DFT results

[r²SCAN+U] Li2MnSnO4 (space group P4_122): net spin moment = 0.0 Bohr magnetons per atom